DFT results

La₂NbAsO₈ in I4̄m2 was studied in AM05, where its mean electron effective mass equals 0.99 electron masses. Within r2SCAN, Ba4BiAsO8 in Cmmm is found to have a mean electron effective mass of 0.52 electron masses.